Simulation summary

holmium tungsten boride (HoWB₄) (Pbam, orthorhombic) (at a temperature of 300 K) was studied in r2SCAN, where its lattice thermal conductivity (a) equals 38 W/(m K), its lattice thermal conductivity (b) equals 33 W/(m K) and its lattice thermal conductivity (c) equals 46 W/(m K). Within r2SCAN, indium aluminum oxide (InAlO₃) (P6₃/mmc, hexagonal) (at a temperature of 600 K) is found to have a lattice thermal conductivity (a) of 13 W/(m K), a lattice thermal conductivity (b) of 13 W/(m K) and a lattice thermal conductivity (c) of 12 W/(m K).